## HfNbSnS6 (space group P-31m)
r2SCAN+D3(BJ) results
DOS within ~0.4 eV of EF: 0.357 states/eV per atom
energy relative to the P312 ordering: 7.512 meV/atom

## GeSn6C (space group R3m), at 4 GPa
r²SCAN results
DOS within ~0.2 eV of EF: 0.299 states/eV per atom